Computed values

* gamma′-Ni3Al, (111) surface plane: PET-MAD, on structures that it relaxed and DFT didn't (remark: on (111), O next to Al and Ni, H to Ni) energy of H2O's fragments side by side by a learned potential, which relaxed the structures -1.18 eV